First-principles data

We ran PET-OMAD-S (machine-learned potential) on AlB5N6 (R3, no. 146) and found that its formation energy is -1.22 eV per atom.
When Cs2AuI (P4/mmm) is calculated with r²SCAN, the volume is 44.4 Å³ per atom.
We ran SevenNet-l3i5 (machine-learned potential) on VTi3Si2 (Cmmm, no. 65) (remark: doubtful: it relaxed to a cell whose proportions differ from the given one's by over 8%) and found that its volume is 14.7 Å³ per atom.
We ran SOGGA on Al3PtPd2 (P4/mmm, no. 123) and found that its volume is 14.1 Å³ per atom.
We ran EAM (force field) on Ag3Pt (Pm-3m, no. 221) (under an applied pressure of 8 GPa) (remark: without LO-TO splitting) and found that its highest zone-center phonon is 213 cm⁻¹.
We ran HSE on AlIn3P2As2 (R3m, no. 160) and found that its volume is 25.6 Å³ per atom.
When Al2Sc5N7 (R-3m, no. 166) ((0001) plane strained biaxially by +1.5%, remaining dimensions unchanged) is calculated with HSE, the theoretical smallest direct gap is 2.548 eV.
We ran MS-B86bl on Ta2Cu (P21/m) and found that its volume is 15.7 Å³ per atom.
When RuSe2 (C2/m, no. 12) (+3.6% shear, axes [001] and [010]) is calculated with rVV10 (remark: doubtful: the gap is so narrow that the bands may be crossed or inverted), the theoretical smallest direct gap is 0.078 eV.
We ran GGA-PBEsol on CaLaPt4 (F-43m) and found that its density of states within about 0.2 eV of the Fermi level is 0.740 states/eV per atom, its shear modulus (Hill average) is 67.26 GPa, its Young's modulus (Hill average) is 176.8 GPa, its elastic constant C11 is 226.2 GPa, its elastic constant C12 is 125.2 GPa and its elastic constant C44 is 81.49 GPa.
When SnGeSi6 (Cm) is calculated with r2SCAN+SOC, the volume is 22.1 Å³ per atom.
We ran HSE on Ti2Zr3TaN6 (P-3m1, no. 164) and found that its theoretical band gap is 0.00 eV.